Simulation summary

At the HISS level, C on O's site with added H near the interface of amorphous Al2O3 on β-Ga2O3(-201) (0.8 Å into the β-Ga2O3 from interface 1) (remark: one site in one model; shallow levels aren't counted; the passivant doesn't stay bonded at the defect; the defect moves or rebonds away from this site; includes a wider rearrangement of the stack) shows a stable defect charge with Fermi energy at the valence band top of β-Ga2O3 of 7 e and a stable charge with the Fermi level at the CBM of β-Ga2O3 of -1 e.